CN [Pnnm], Cl_N defect, 1 in 16 | GW (G₀W₀@PBEsol) | calculated largest eigenvalue gap in the neighborhood of the Fermi level 1.467 eV | calculated occupied-unoccupied gap 1.467 eV
RhKTe2 [R-3m], Mn_Rh defect, 1 in 7 | HSE06 | calculated largest eigenvalue gap in the neighborhood of the Fermi level 1.025 eV | calculated occupied-unoccupied gap 0.000 eV | net spin magnetic moment per cell 4 μ_B | maximum spin magnetic moment on a single atom 4.545 μ_B